Computed values

YScAlN3 (P3m1)
functional: r2SCAN+D3(BJ)
calculated band gap: 0.70 eV